{"compound": "transition state for formation of SiH2ClSiCl3 and SiCl4 from SiH2Cl2 and Si2Cl6 by homogeneous vapor-phase silylation", "system": "singlet path", "method": "ωB97X-D3(BJ)", "imaginary frequency magnitude [1/cm]": 165, "Si–Cl distance for the extra bond between the two reactants [Å]": 3.02, "bond order (Mayer) of the additional Si···Cl bonding interaction between the reactants": 0.13, "Σq_Hirshfeld (atoms of reactant 1) [e]": 0.12}
{"compound": "Pca2_1 HfO2:Zr (25% of cation sites) with the dopants placed in successive adjacent cation planes perpendicular to the polar phase's c axis", "system": "stress-free, Hf24Zr8O64 cell, uniform polarization reversal with the polar and spacer layers swapping roles", "method": "HSE06 on r2SCAN+rVV10 geometries", "remark": "not checked against measurements; may be too low, as this method's own top may lie elsewhere; another path to the same state is lower", "ΔEsw (switching barrier) [meV per formula unit]": 48.6}
{"compound": "c-boron nitride", "system": "defect pair of the N vacancy and a Si dopant on a B site (V_N–Si_B), charge -2", "method": "r2SCAN", "remark": "such values missed their lab check", "N 1s ΔBE (initial state, defective minus perfect crystal, 3-atom average at 2.0 Å from the defect center) [eV]": -2.21, "N 1s ΔBE (initial state, defective minus perfect crystal, 5-atom average at 2.7 Å from the defect center) [eV]": -1.52}
{"compound": "gaseous Co(SiCl3)(CO)3", "system": "name: tricarbonyl(trichlorosilyl)cobalt", "method": "B2GP-PLYP-D3(BJ)//ωB97X-D3(BJ)", "remark": "not checked against measurements; the double hybrid and the other functionals disagree; spin-contaminated; an electronic state is unsure", "ionization energy without geometry relaxation [eV]": 9.46}
{"compound": "Ba2Nb5O9", "space_group": "P4/mmm", "system": "r2SCAN structure", "method": "HSE06 + Boltzmann transport with a constant mean free path", "remark": "not checked against measurements", "Δρ⊥/ρ0 (orbital, averaged over three axes, Bλ = 100 T·nm) [%]": 0.65, "Δρ⊥/ρ0 (orbital, averaged over three axes, Bλ = 1000 T·nm) [%]": 52, "three-axis-averaged longitudinal orbital magnetoresistance at Bλ = 100 T·nm [%]": 0.003, "three-axis-averaged longitudinal orbital magnetoresistance at Bλ = 1000 T·nm [%]": 0.082}
{"compound": "the reaction SiH3* → SiH2* + H* on Si-terminated C54-TiSi2(111)", "method": "rev-vdW-DF2", "remark": "this method missed its lab check", "activation energy (Ea) relative to the adsorbed reactant state [eV]": 0.20}
{"compound": "cobalt monosilicide", "space_group": "P213", "system": "Co interstitial (Co_i)", "method": "PBEsol + dilute-defect thermodynamics", "remark": "not checked against measurements", "low-temperature effective formation energy at exact stoichiometry [eV]": 4.72}
{"compound": "wurtzite aluminum nitride", "system": "P dopant on an Al site (P_Al), charge +1, spin 1/2, about Cs symmetry, nucleus: Al with 4 N at 1.86 to 1.93 Å, 3.15 Å from the atom with the most spin, mean of 2 alike", "method": "HSE06", "remark": "this charge is never the stable one", "aluminum-27 nuclear quadrupole coupling eQV_zz/h [MHz]": 5.42, "EFG asymmetry parameter η": 0.61, "∫(ρ↑ − ρ↓) dV over the atom's Voronoi cell [electrons]": 0.015, "s-orbital spin population in the atom's PAW sphere [electrons]": 0.003, "p contribution to the site's PAW-sphere spin magnetisation [electrons]": 0.004, "Nd↑ − Nd↓ in the atom's PAW sphere [electrons]": 0.002}
{"compound": "dissociation of adsorbed Nb(CH3)2 into adsorbed Nb(CH3) and CH3 on the Si-terminated NbSi2(10-12) surface", "method": "harmonic transition-state theory on r2SCAN+rVV10//rev-vdW-DF2", "remark": "the same calculation in rev-vdW-DF2 missed its lab check on barriers", "log10 of the site-normalized backward rate constant in s⁻¹ at unit coverages, 300 °C": 6.3}
{"compound": "wurtzite-type AlN with calcium substituted on 33.3% and tantalum on 16.7% of the cation sites", "system": "stress-free, one quasi-random Al24Ca16Ta8N48 cell, single domain", "method": "r2SCAN+rVV10", "remark": "not checked against measurements", "piezoelectric tensor component e31 [C/m²]": -0.38, "piezoelectric tensor component e15 [C/m²]": -0.26, "piezoelectric stress constant e31,f of a clamped thin film [C/m²]": -1.81}
{"compound": "SiN/Al3Ta(110) (Al-terminated)", "method": "rev-vdW-DF2", "d_min(N–Al), adsorbate N to surface Al [Å]": 1.89, "d_min(N–Ta), adsorbate N to surface Ta [Å]": 2.33, "d_min(Si–Al), adsorbate Si to surface Al [Å]": 2.55, "d_min(Si–Ta), adsorbate Si to surface Ta [Å]": 2.84, "adsorbate N–Si bond length [Å]": 1.80}
{"compound": "amorphous SiO2 with 4.1 OH per nm²", "system": "reaction [C2F3O2]* + Ru(tmm)(CO)3 → [C2F3O2]Ru(tmm)(CO)2* + CO (Ru(tmm)(CO)3 = tricarbonyl(trimethylenemethane)ruthenium) at a full inhibitor layer of CF3COOH (bound by CF3COOH + OH* → C2O2F3* + H2O; 3.4 per nm²), 1.45 nm² cell", "method": "r2SCAN+rVV10", "remark": "an unconfirmed saddle; one patch of a glass that a learned potential made; the slab has a lower form", "Bader charge of the reacting O atom at the transition state [e]": -1.19, "Bader charge of the reacting Ru atom at the transition state [e]": 0.88, "Bader charge of the reacting C atom at the transition state [e]": 1.15}